Calculated properties

Ru2Ge3 in Pbcn | HSE06 | magnetic moment 0.00 μB/atom
Cu4PtO5 in P42/m | r2SCAN+U+rVV10 | magnetic moment 0.00 μB/atom
Y2CuHfO6 in Pmc21 | r2SCAN (remark: the magnetic order is undecided) | magnetic moment 0.10 μB/atom
InSbO3 in Pccn | r2SCAN+rVV10 | magnetic moment 0.00 μB/atom
Rb2LiSc3S6 in R-3m | r2SCAN+rVV10 | magnetic moment 0.00 μB/atom
Li2V(PO4)F2 in Pnma | r2SCAN+U (remark: the magnetic order is undecided) | magnetic moment 0.20 μB/atom
Ag3VO4 in C2 | r2SCAN | magnetic moment 0.00 μB/atom
Cu2Ge2Te3 in Cm | r2SCAN+rVV10 | magnetic moment 0.00 μB/atom
NiMo6Te6 in C2/m | r2SCAN+rVV10 | magnetic moment 0.00 μB/atom
Y2AgNiO5 in P21/c | r2SCAN+U (remark: the magnetic order is undecided) | magnetic moment 0.11 μB/atom
Nb2VO5 in P1 | r2SCAN+U | magnetic moment 0.00 μB/atom
Mo3N4 in Pbcn | r2SCAN+rVV10 | magnetic moment 0.00 μB/atom
ZnIn2SiN4 in P21 | r2SCAN | magnetic moment 0.00 μB/atom
Ti2VTeSe4 in P1 | r2SCAN+rVV10 | magnetic moment 0.00 μB/atom
MnZrSe3 in R3c | r2SCAN+rVV10 | magnetic moment 0.00 μB/atom
BaZrO2 in P42/mmc | r2SCAN | magnetic moment 0.00 μB/atom
GeTaS4 in C2/m | r2SCAN+rVV10 | magnetic moment 0.00 μB/atom
Cu2SiO5 in P-1 | r2SCAN | magnetic moment 0.00 μB/atom
Ca3ScAlSb4 in P1 | r2SCAN | magnetic moment 0.00 μB/atom
InWN3 in C2/m | r2SCAN | magnetic moment 0.00 μB/atom
CuRuO3 in R3c | r2SCAN | magnetic moment 0.60 μB/atom
LiLa3HfTiO9 in Pc | r2SCAN | magnetic moment 0.00 μB/atom
Ba3Al2N4 in Pnma | r2SCAN | magnetic moment 0.00 μB/atom
Li2FeO3 in Cmc21 | r2SCAN+U | magnetic moment 0.00 μB/atom